Simulation summary

[PBEsol on r2SCAN geometries] tantalum diboride (space group P6/mmm), Ga_i (remark: not checked against measurements; it pushes an atom of B off its site): Ga defect formation energy (reference: elemental bulk Ga) = 8.61 eV
[r2SCAN+rVV10 on rescaled r2SCAN geometries] tungsten mononitride (space group Pm-3m), Ar bound to the N vacancy, Ar coordinated by 4 W and 8 N, vacancy formation energy included, Ar referenced to Ar gas and removed N to elemental N (remark: not checked against measurements): heat of solution without zero-point correction = 8.67 eV, energy of solution corrected for zero-point vibrations using r2SCAN frequencies = 8.72 eV
[r²SCAN] Ta2AlC (space group P6_3/mmc), vanadium substituting for Al (remark: not checked against measurements): solution energy of V relative to bulk V and bulk Al = 0.98 eV
[r²SCAN] Ti2CN (space group I4_1/amd), Na_Ti, ordered alloy (remark: not checked against measurements): solution energy of Na relative to bulk Na and bulk Ti = 4.79 eV
[r²SCAN] zirconium carbide (space group Fm-3m), B bound to the Zr vacancy, B (4 C neighbours), off-lattice host C, energy incl. vacancy formation, μ_B = α-rhombohedral B, μ_Zr = pure Zr (remark: not checked against measurements): heat of solution without zero-point correction = 6.60 eV
[PBEsol on r2SCAN geometries] CoSi2 (space group Fm-3m), Ga on Si's site, rich limits set by the pure elements or spontaneous vacancies, ignoring other compounds (remark: not checked against measurements): Ga impurity formation energy in the Co-rich limit, referenced to bulk Ga = -0.03 eV, Ga impurity formation energy in the Si-rich limit, referenced to bulk Ga = 0.84 eV
[RPBE on r2SCAN geometries] V2N (space group P-31m), Cd on N's site, the lowest of the inequivalent sites (remark: not checked against measurements): Cd impurity formation energy, referenced to bulk Cd and N2 = 8.83 eV
[PBEsol on rescaled r2SCAN geometries] Ni2Al3 (space group P-3m1), Br_i, Br at its most stable position, relative to Br2 gas (remark: not checked against measurements; the lowest interstitial has a host atom off its site, which may take a high barrier to reach): heat of solution without zero-point correction = 2.85 eV, energy of solution corrected for zero-point vibrations using r2SCAN frequencies = 2.87 eV
[RPBE on r2SCAN geometries] rhodium silicide (space group Pnma), Ni_Rh (remark: not checked against measurements): solution energy of Ni relative to bulk Ni and bulk Rh = 0.70 eV
[r2SCAN+rVV10] amorphous SnO2, one H2O molecule, at one cell's lowest site, centred 1.99 Å from the nearest atom of the undisturbed glass, closest contact H to O 1.45 Å (remark: not checked against measurements; a learned potential made the glass; for the intact gas, which may also react with the glass): insertion energy (from the gas phase, negative when bound) = -0.05 eV, zero-point correction to the dissolution energy = 0.13 eV
[RPBE on r2SCAN geometries] TiC (space group Fm-3m), Ge on C's site (remark: not checked against measurements): solution energy of Ge relative to bulk Ge and diamond = 3.52 eV
[PBEsol on rescaled r2SCAN geometries] NbC (space group Fm-3m), interstitial B, most stable site, B next to 3 C and 1 Nb, B taken from α-rhombohedral B (remark: not checked against measurements; the defect's cell may have distorted, which slightly raises its energy): heat of solution without zero-point correction = 3.13 eV
[PBEsol on r2SCAN geometries] titanium silicon carbide (space group P6_3/mmc), Cd_Si (remark: not checked against measurements): solution energy of Cd relative to bulk Cd and bulk Si = 1.55 eV
[RPBE on r2SCAN geometries] Ni3Si (space group Pm-3m), Mo on Ni's site (remark: not checked against measurements): solution energy of Mo relative to bulk Mo and bulk Ni = 1.48 eV
[RPBE on r2SCAN geometries] nickel disilicide (space group Fm-3m), Cu_i (remark: not checked against measurements): Cu defect formation energy (reference: elemental bulk Cu) = 2.03 eV
[PBEsol on r2SCAN geometries] an extra Co atom in amorphous La2O3, charge +1, Fermi level at mid-gap, mean over cells' lowest sites (remark: not checked against measurements; a learned potential made the glass; the glass settled further in some cells; this method may prefer other sites): solution energy with respect to elemental bulk Co = 0.68 eV, solution energy relative to a free Co atom = -5.14 eV
[PBEsol on r2SCAN geometries] hafnium nitride (space group Fm-3m), In_i (remark: not checked against measurements; it pushes an atom of N off its site): In defect formation energy (reference: elemental bulk In) = 13.06 eV
[RPBE on r2SCAN geometries] niobium disilicide (space group P6_222), Sc_Nb (remark: not checked against measurements): solution energy of Sc relative to bulk Sc and bulk Nb = 0.53 eV
[r²SCAN] Pd atom inserted into amorphous Ru46W28N26, initially placed in the largest voids and relaxed, averaged over sites (remark: not checked against measurements; a learned potential made the glass; the glass settled further at some sites): solution energy with respect to elemental bulk Pd = 0.48 eV
[optB86b-vdW on r2SCAN geometries] dinickel silicide (space group Pnma), Ru_i (remark: not checked against measurements; it pushes an atom of Ni off its site): Ru defect formation energy (reference: elemental bulk Ru) = 2.97 eV
[PBEsol on r2SCAN geometries] hafnium diboride (space group P6/mmm), Zr_Hf, element-rich limits at μi = μi(pure element) or where a vacancy formation energy reaches zero, other compounds neglected (remark: not checked against measurements; may not be converged with the cell's size): Zr impurity formation energy in the Hf-rich limit, referenced to bulk Zr = 0.00 eV, Zr impurity formation energy in the B-rich limit, referenced to bulk Zr = -3.24 eV
[PBEsol on r2SCAN geometries] an extra In atom in amorphous Zr2Al2O7, charge +3, Fermi level at mid-gap, mean over cells' lowest sites (remark: not checked against measurements; a learned potential made the glass): solution energy with respect to elemental bulk In = 0.67 eV, solution energy relative to a free In atom = -2.05 eV
[r²SCAN] TiN (space group Fm-3m), Ga on Ti's site, rich limits set by the pure elements or spontaneous vacancies, ignoring other compounds (remark: not checked against measurements): Ga impurity formation energy in the Ti-rich limit, referenced to bulk Ga = 3.47 eV, Ga impurity formation energy in the N-rich limit, referenced to bulk Ga = 1.26 eV
[r2SCAN+rVV10] amorphous Sc2O3, one He atom, at one cell's lowest site, centred 2.06 Å from the nearest atom of the undisturbed glass, closest contact He to Sc 2.29 Å (remark: not checked against measurements; a learned potential made the glass): insertion energy (from the gas phase, negative when bound) = 0.46 eV, zero-point correction to the dissolution energy = 0.06 eV